First-principles data

Compound; Space group; Case; Method; Remark; Volume [Å³ per atom]
BiGa₂LaO₆; P4/mmm, no. 123; -; DFT-PBE; -; 11.9
AlBNSb; Pmm2; -; DFT-PBE; -; 15.0
Pt₂Se₆Ti; P3̄m1, no. 164; -; PBE+D3(BJ); -; 20.5
GaS₃Zr₂; P3̄m1, no. 164; pressure: 0.5 GPa; MACE-MPA-0 (machine-learned potential); doubtful: it relaxed to a cell whose proportions differ from the given one's by over 8%; 19.7
CoRuSi₄; R3̄m, no. 166; pressure: 10 GPa; PET-OMat-S (machine-learned potential); -; 13.3
Co₅Ir; C2/m, no. 12; -; SevenNet-0 (machine-learned potential); -; 11.5
C₂Co₃Mg₂Ni₃; P4̄m2, no. 115; -; MACE-MPA-0 (machine-learned potential); -; 10.9
C₄NbZr₃; R3̄m, no. 166; ε_biax = +2% in the (0001) plane; DFT-r2SCAN; -; 12.9
rock-salt SrTe; Fm-3m; +1.6% biaxial strain in the (001) plane; DFT-PBE; -; 38.7
BCd₂LaRu₂; P4/mmm, no. 123; ε_biax = +4.5% in the (001) plane; optB88-vdW; -; 19.9
FHfN; F4̄3m, no. 216; under uniaxial strain of -3.6% in the [111] direction; DFT (LDA); -; 10.7
BiLi₂O₆V; R3, no. 146; -; AM05; -; 11.3